Calculated properties

Calculations on CH3CH2I adsorbed on Ru(0001) precovered with 9.8 O per nm² (1.02 nm² cell) with rev-vdW-DF2 yield a sum of net atomic Bader charges over the adsorbate of 0.32 e, a change in work function due to adsorption of -1.20 eV and a highest harmonic vibrational frequency of the adsorbate of 3079 cm⁻¹.

Calculations on the band of the rock of CH3 bonded to Si (the highest in wavenumber of 3 such; 2 modes per cell) at the reacting site after the step O-H* + SiMe3(NEt2) → O-SiMe2(NEt2)* + CH4 on a-SiO₂ terminated by OH at an areal density of 4.1 nm⁻² (computational cell 1.5 nm² in area) with PBEsol (remark: not checked against measurements; one small patch, and a learned potential made the glass; the product may have lower forms) yield an infrared intensity per cell for polarization perpendicular to the surface of 27 km/mol.

With r2SCAN+rVV10, we obtain for a Cl atom (in Cl3Zr; bonded to Zr; one of 2 alike) of the adsorbed product of the step ZrCl4 → ZrCl3* + Cl* on bare Ge(100) p(2×2) surface with tilted dimers (surface coverage 0.78 nm⁻²) (remark: the product may have lower forms) an internuclear distance of the chlorine-zirconium bond of 2.34 angstrom and a height relative to the topmost heavy atom of the surface before adsorption of 3.7 angstrom.

With HISS, we obtain for the nitrogen vacancy with an added hydrogen atom near the interface of Al₂O₃ deposited on GaN(0001) (interface 1 (Al₂O₃ on Ga-polar GaN(0001)), 4.1 Å into the GaN) (remark: one site in one model; the passivant doesn't stay bonded at the defect; its depth differs with its charge; the same calculation in HSE06 missed its lab check) a +4/+2 trap level above the GaN valence band edge of 0.09 eV.

With harmonic transition-state theory on RPBE//rev-vdW-DF2, we obtain for dissociation of adsorbed SiH₃Cl into SiH₃* and Cl* on Si-terminated TaSi₂(10-12) bearing 7.9 CH₃ per nm² (slab area 1.53 × 10⁻¹⁴ cm² per cell) (remark: the surface itself rearranges; the layer has a lower arrangement that the search missed; the barrier may be far too high, as the path may not begin at the reactant's lowest pose; the saddle has no imaginary mode on a rigid slab; further bonds break past the saddle) a log10 k_b (s⁻¹ per site, unit coverages) at 300 °C of -1.5.

With ωB97M-V with measured sublimation enthalpies and rev-vdW-DF2's formation energy of the solid, we obtain for the reaction TiCpCl3(g) + 17 AlH(CH3)2(g) → TiAl(s) + 13 Al(CH3)3(g) + 3 AlCl(g) + 7/2 H2(g) (remark: this method missed its lab check) a 298 K reaction enthalpy of -5.63 eV.

With r2SCAN-D4/SMD//B3LYP-D4, we obtain for the reaction of SiHF₃ with HOCl in water to give HCl and SiF₃(OH) (undissociated species, c = 1 mol/L, pure H2O as implicit solvent only) (remark: checked against only a few measurements) a ΔG at 25 °C of -360.6 kJ mol⁻¹.

With DD-PBE0 on HSE06 geometries, we obtain for Ge_Si–F_C in 4H-SiC (4H phase, S = 1/2 center at the Si h site and C k site, net charge 0 e, local symmetry close to C1) a total spin-up minus spin-down population of the C atoms of 0.27 electrons, a total spin-up minus spin-down population of the F atoms of 0.02 electrons, a total spin-up minus spin-down population of the Ge atoms of 0.01 electrons and a total spin-up minus spin-down population of the Si atoms of 0.70 electrons.

Calculations on the reaction Si3H8* → SiH3SiH2* + SiH3* on Ni-terminated δ-Ni2Si(100) (axes b < a < c) precovered with 2.9 CH2CHCH2 per nm² (slab area 1.05 × 10⁻¹⁴ cm² per cell) with optB88-vdW//rev-vdW-DF2 (remark: not checked against measurements; the layer rearranges into a higher form than its reference, and a lower one may exist; an adsorbate has partly split; it may split as it lands) yield an energy of reaction with all species adsorbed separately of -0.71 eV.

Calculations on an O atom (bonded to 2 Ga and 1 Zn; 1.96 Å from the defect) at an O vacancy (charge +2; the missing O was bonded to 2 Ga and 1 Zn; nearest metals Ga at 2.0 Å, Ga at 2.1 Å, Zn at 2.5 Å, Ga at 3.3 Å and Ga at 3.4 Å) in amorphous gallium-zinc oxide (1:1 Ga:Zn) with r2SCAN (remark: such values missed their lab check; a learned potential made the glass) yield a ¹⁷O quadrupole coupling constant (C_Q) of 6.54 MHz and an electric field gradient asymmetry parameter of 0.24.

With RPBE on r2SCAN geometries, we obtain for Cr diffusing by the vacancy mechanism in V₂AlC in #194 (substituting for Al, as a complex with a vacant Al site) (remark: not checked against measurements; activation energies built on it missed their lab check) an in-plane migration barrier, (001) plane of 0.95 eV and a maximum saddle-point energy of the dopant-moving jumps, with the lowest dopant–vacancy pair as zero of 0.95 eV.

With HSE06, we obtain for interstitial Co in B-Nb2O5 in C2/c (remark: a lower state may be missing; this method missed its lab check on levels) a zero-phonon energy for electron capture at a centre of charge +4 of 3.40 eV, a Franck-Condon shift d_FC for capture of an electron by a center of charge +4 of 0.82 eV, an average phonon energy for electron capture in charge state +4 of 73 meV, a HR factor S, lower limit (e⁻ capture, charge state +4) of 11.3, a classical electron capture barrier for charge state +4 of 2.02 eV and an emission peak energy for radiative electron capture in charge state +4 of 2.58 eV.

With r2SCAN, we obtain for Hᵢ–Be_B in c-BN (charge 0, Cs symmetry, atom: the defect's Be, with 1 H and 3 N as neighbours) a single-atom spring constant k_max along the stiffest direction with all other atoms clamped of 33.7 eV/Å², an on-site force constant along the intermediate principal axis (all other atoms fixed) of 29.0 eV/Å² and a self-force constant along the softest principal axis with the rest of the lattice frozen of 9.92 eV/Å².

With r2SCAN + T-matrix and Boltzmann transport, we obtain for the point defect Feᵢ in AlSb in #216 (uncharged, 2 unpaired e⁻) (remark: this method missed its lab check; leaves out scattering by the defect's spin or reorientation) a defect concentration for a 10% reduction in lattice thermal conductivity at room temperature of 7.4e+18 per cm³ and a defect concentration for a 50% reduction in lattice thermal conductivity at room temperature of 1.3e+20 per cm³.

With r2SCAN, we obtain for an additional Be atom in porous low-k organosilicate (SiCOH) containing two CH3 groups for every three Si (charge state +1, ground-state site in each structural model, averaged over models) (remark: this method missed its lab check; the glass is a bond-switching model) a nearest-neighbour distance from Be of 1.44 angstrom.

With ωB97X-D3(BJ), we obtain for gaseous Ta(OH)2Cl3 a μ_tot of 3.14 D.